Computed values

Compound, Case, Method, Remark, Most stable defect charge state at the valence-band edge of 4H-SiC [e], Stable charge state at the CBM of 4H-SiC [e]
interstitial C near the interface of SiO2 with the ±c faces of 4H-SiC, "0.7 Å into the 4H-SiC from interface 2, the C face, (000-1), of 4H-SiC against SiO2, bonded to 1 C + 3 Si at charge +2, bonded to 1 C + 1 H + 2 Si at charge -2", r2SCAN, one site in one model; shallow levels aren't counted; the defect moves or rebonds away from this site; its depth differs with its charge, 2, -1